[PBE0-D3(BJ)//ωB97X-D3(BJ)] gas-phase electron-impact dissociative ionization e + Ru(CO)(NH3) → Ru(CO)⁺ + NH3 + 2e (remark: not checked against measurements): thermochemical threshold energy at 0 K = 8.81 eV
[B2GP-PLYP-D3(BJ)//ωB97X-D3(BJ)] electron-attachment-induced cleavage of vapor-phase IrHF2 into neutral IrHF and the atomic fluorine anion (remark: not checked against measurements; a ground state's spin is unsure): thermochemical threshold energy at 0 K = 1.37 eV
[PBE0-D3(BJ)//ωB97X-D3(BJ)] gas-phase dissociative electron attachment e⁻ + ZnMe(iPr) → Zn(iPr)⁻ + CH3 (remark: not checked against measurements): thermochemical threshold energy at 0 K = 2.16 eV
[PBE0-D3(BJ)//ωB97X-D3(BJ)] F-loss channel forming GaFBr⁻ in DEA to gaseous GaF2Br (remark: not checked against measurements): thermochemical threshold energy at 0 K = 2.00 eV
[PBE0-D3(BJ)//ωB97X-D3(BJ)] gas-phase DEA channel SiH3OO + e⁻ → O2 + SiH3⁻, parent molecule: silylperoxyl radical (remark: not checked against measurements): thermochemical threshold energy at 0 K = 0.54 eV
[ωB97M-V//ωB97X-D3(BJ)] gas-phase dissociative ionization e⁻ + SnMeBr3 → SnMeBr2 + Br⁺ + 2 e⁻ (remark: not checked against measurements): thermochemical threshold energy at 0 K = 14.84 eV
[B2GP-PLYP-D3(BJ)//ωB97X-D3(BJ)] gas-phase dissociative ionization e⁻ + AlMe(OtBu) → AlMe + OtBu⁺ (rearranged) + 2 e⁻ (remark: not checked against measurements): thermochemical threshold energy at 0 K = 9.35 eV
[B2GP-PLYP-D3(BJ)//ωB97X-D3(BJ)] the gas-phase dissociative ionization e⁻ + ReO3(NH2) → ReO3 + NH2⁺ + 2 e⁻ (remark: not checked against measurements): thermochemical threshold energy at 0 K = 15.19 eV
[CCSD(T)//ωB97X-D3(BJ)] Br-loss channel forming Rh(CO)⁻ in DEA to gaseous RhBr(CO) (remark: not checked against measurements): thermochemical threshold energy at 0 K = 1.30 eV
[B2GP-PLYP-D3(BJ)//ωB97X-D3(BJ)] gas-phase dissociative ionization e⁻ + IrMeF2 → IrF2 + CH3⁺ + 2 e⁻ (remark: not checked against measurements): thermochemical threshold energy at 0 K = 12.30 eV
[ωB97M-V//ωB97X-D3(BJ)] the gas-phase ion-pair formation e⁻ + YCp → Y⁺ + Cp⁻ + e⁻ (remark: not checked against measurements; a ground state's spin is unsure; spin-contaminated): thermochemical threshold energy at 0 K = 8.44 eV
[CCSD(T)//ωB97X-D3(BJ)] gas-phase dissociative electron attachment e⁻ + SiH3CH2SiH2Me → SiH3CHSiH2CH3⁻ + H, parent molecule: 1,3-disilabutane (remark: not checked against measurements): thermochemical threshold energy at 0 K = 2.37 eV